DFT results

VP₄ (vanadium tetraphosphide) in #15 by r²SCAN → density of states within about 0.2 eV of the Fermi level 0.454 states/eV per atom
Ag₅In in #189, Ga_In, 1/6 substitution by HSE → substitution energy 0.25 eV
InSn₅Y₈ in #82, neutral V_Y (site 1 of 2), calculated in a cell of 28 atoms by GGA-PBEsol (remark: doubtful: the average over energy may be far from the value at the Fermi level itself, and can even change the other way) → density of states within about 0.4 eV of the Fermi level 0.687 states/eV per atom
Ge₈SiSn₇ in #8, neutral V_Ge (site 8 of 8), 48-atom cell, μi = μi(pure element) by HSE (remark: doubtful: it includes the strain energy of another functional's geometry) → defect formation energy 0.63 eV
Ga₂N₈Sc₅Y in #8, neutral V_Ga (5-fold site), calculated in a cell of 48 atoms by HSE → theoretical widest gap near the Fermi level 1.705 eV, theoretical gap between filled and empty levels 0.000 eV
HfMoO₁₀V₂ in #31, Sn_V (site 2 of 2), 1/4 substitution by TASK → net spin moment of the cell 1 μB, largest spin moment on one atom 0.560 μB
Co₃Ga₄Mn (110) in #123, slab thickness = 7.9 Å by HSE → theoretical band gap 0.00 eV
Ni₃Sb₂Sn₂ (010) in #8, slab thickness = 8.1 Å by HSE → theoretical band gap 0.00 eV
Pd₃PtTe₈ in #164, Fe_Pd (site 2 of 2), 1/9 substitution by vdW-DF2 (remark: doubtful: it includes the strain energy of another functional's geometry) → substitution energy 0.84 eV
Cu4Hg2Sn2Te7I in Cm, far pair by HSE → theoretical gap between filled and empty levels 0.067 eV
RuV₇ (100) in #139, slab thickness = 4.2 Å by GGA-PBEsol → density of states within about 0.2 eV of the Fermi level 1.642 states/eV per atom
MgCd3Hg3Te7 in Cm by r2SCAN+rVV10 → theoretical widest gap near the Fermi level 0.346 eV, theoretical gap between filled and empty levels 0.346 eV